Computed values

α-cristobalite SiO<sub>2</sub>(101) surface with 4.9 single silanol groups/nm², reaction La-O-H* + ZnEt2 → La-O-ZnEt* + C2H6 (next cycle's ligand exchange; following O-H* + LaCp3 → O-La(C5H5)2* + CpH and then O-La(C5H5)2* + H2O → O-La(C5H5)(OH)* + CpH and then O-La(C5H5)(OH)* + H2O → O-La(OH)2* + CpH; the grafted La is bonded to two O and two OH of the surface), computational cell spanning 1.63 nm^2 by r²SCAN+rVV10 (remark: the starting surface has a lower form) -> highest occupied level of the slab (before the step, relative to vacuum) -7.07 eV, lowest unoccupied level of the slab (before the step, relative to vacuum) -1.37 eV, change in the cell's outward dipole (at the transition state, from the surface before the step) 0.14 e Å